Computed values

Compound  Symmetry  Method  Remark  Formation energy [eV/atom]  measured
α-quartz GeO<sub>2</sub>  P3<sub>2</sub>21, trigonal  PW91  doubtful: it includes the strain energy of another functional's geometry  -1.6  formation enthalpy = -131.7 kcal/mol, or -1.904 eV/atom (quartz type)